Calculated properties

NiSb₂F₁₂ (111̄) (space group P1̄), terminated by 2 F, with 4 F beneath, from the bulk band edges
functional: HSE06
E_vac − E_VBM: 11.07 eV